First-principles data

Ce2ScI6 (C2/m, No. 12) by r²SCAN+rVV10 -> total magnetic moment per atom 0.56 μ_B/atom
VPd15Zn4 (P4/mmm, No. 123) by r2SCAN -> total magnetic moment per atom 0.00 μ_B/atom
Ce2Cu2Cd (C2/m, No. 12) by r2SCAN -> total magnetic moment per atom 0.00 μ_B/atom
SrGa2UBr8 (P2/m, No. 10) by r²SCAN+U -> total magnetic moment per atom 0.17 μ_B/atom
Li3MnU3S8 (R-3m, No. 166) by r2SCAN -> total magnetic moment per atom 0.80 μ_B/atom
TaCoAu (I4mm, No. 107) by r2SCAN -> total magnetic moment per atom 0.00 μ_B/atom
K2NpPuTe4 (P2/m) by r²SCAN+rVV10 -> total magnetic moment per atom 1.12 μ_B/atom
Ni5Pt2Cu (I4/mmm) by r2SCAN -> total magnetic moment per atom 0.53 μ_B/atom
VCoNiGa (I-4m2) by r2SCAN -> total magnetic moment per atom 0.74 μ_B/atom
TiV2Pd8 (C2/m, No. 12) by r2SCAN -> total magnetic moment per atom 0.00 μ_B/atom
MgV2O4 (Cm, No. 8) by r²SCAN+U -> total magnetic moment per atom 0.00 μ_B/atom
Hf2Mn3Ga (P63/mmc, No. 194) by r2SCAN -> total magnetic moment per atom 0.00 μ_B/atom